We ran GGA-PBEsol on rhombohedral CoPt2IrTe6 (R3m, no. 160) and found that its density is 10.31 g/cm³ and its states at Fermi level is 0.59 per eV per atom.

We ran r2SCAN+rVV10 on monoclinic SnRu2Se4 (P21, no. 4) and found that its volume is 19.2 Å³/atom.